Computed values

Q: What does rVV10 give for TiGeSe4 [P2/m]?
A: The mean distance from the Ge site to its 6 nearest neighbours is 2.649 Å.

Q: What does PBEsol give for Ge5S2Se3 [C2/m]?
A: The mean distance from the Ge site to its 6 nearest neighbours is 2.735 Å.